DFT results

When wurtzite zinc sulphide [P6₃mc, No. 186] is calculated with GW (G0W0@PBE), the theoretical band gap is 3.46 eV. Measurements on it find a band gap of 3.91 eV (2H, 2 K, gap at Gamma). When monoclinic Mo2 Sc1 Ta1 [P2/m, No. 10] (+2% biaxial strain in the (001) plane) is calculated with PBE, the lattice constant a is 2.894 Å, the lattice constant b is 4.569 Å, the lattice constant c is 5.450 Å, the density is 9.736 g/cm³, the mean distance to the nearest neighbour is 2.797 Å and the shortest distance from Ta to its first shell of neighbours is 2.784 Å. We ran PBE on trigonal Ni1 Pt1 [P3m1, No. 156] (+1.6% biaxial strain in the (11-20) plane, other dimensions held) and found that its mean distance to the nearest neighbour is 2.601 Å, its shortest distance from Ni to its first shell of neighbours is 2.487 Å and its longest distance from Ni to its first shell of neighbours is 2.739 Å. When cubic Co₄N (tetracobalt nitride) [Pm-3m, No. 221] is calculated with HSE06, the net magnetic moment is 1.39 μB/atom.